First-principles data

Within OFR2, Ti2W2GeSi in P4mm, No. 99 (remark: doubtful: it includes the strain energy of another functional's geometry) is found to have an energy of formation of -0.35 eV per atom.
ordered InP0.4Sb0.6 in Imm2, No. 44 was studied in PET-MAD-S 1.6 (machine-learned potential), where its energy of formation equals -0.26 eV per atom.
Within r2SCAN, Sc3In2AlN6 in Amm2 is found to have an energy of formation of -1.20 eV per atom.
YTiAu2Ge2 in P3m1 was studied in PBEsol, where its energy of formation equals -0.61 eV per atom.
Within r2SCAN, HfSi2O6 in Cm, No. 8 is found to have an energy of formation of -2.93 eV per atom.
Ge3S4Te2 in P-3m1 was studied in rVV10, where its energy of formation equals -0.16 eV per atom.
Within HSE06, chalcopyrite MgSiAs2 is found to have an energy of formation of -0.41 eV per atom.
AgCuPbSiTe4 in I-4, No. 82 was studied in PET-OMat-S (machine-learned potential), where its energy of formation equals -0.13 eV per atom.